{"formula": "LaSbN2I2", "sg": "Pmm2", "xc": "PBE+D3(BJ)", "formation energy [eV/atom]": -0.5}
{"formula": "TaVMo", "sg": "P3m1", "xc": "optB88-vdW", "elastic Debye temperature [K]": 314.3}
{"formula": "Rb4ZnPAs", "sg": "R3m", "case": "lattice fixed to that of K4ZnPAs", "xc": "revTPSS", "calculated smallest direct gap [eV]": 1.346}
{"formula": "YScAl2N4", "sg": "P2/m", "case": "biaxial ε_∥ = -1%, (001) plane", "xc": "SevenNet-0 (machine-learned potential)", "volume [Å³/atom]": 11}
{"formula": "Sr2TiSnO6", "sg": "P4/mmm", "xc": "DFT (PBE)", "calculated band gap [eV]": 1.8}
{"formula": "elemental sulfur (S)", "sg": "Pm-3m", "case": "+1% axial strain in the [111] direction", "measured": "unstrained S (S8 molecular solid, Fddd): density = 2.07 g/cm³ (298 K)", "xc": "DFT (PBE)", "remark": "doubtful: the k-mesh, or the interpolation on it, may be too coarse", "lattice constant a [Å]": 2.577, "density [g/cm³]": 3.112, "mean distance to the nearest neighbour [Å]": 2.577, "shortest distance from S to its first shell of neighbours [Å]": 2.577, "longest distance from S to its first shell of neighbours [Å]": 2.577, "mean transverse strain [%]": -0.532}
{"formula": "NiF2", "sg": "P42/mnm", "case": "on the lattice of VF2", "xc": "DFT (PBE)", "net magnetic moment [μB/atom]": 0.7}
{"formula": "Sn2SSe", "sg": "Pmn2_1", "xc": "r2SCAN+rVV10", "remark": "without LO-TO splitting", "highest zone-center phonon frequency [cm-1]": 264}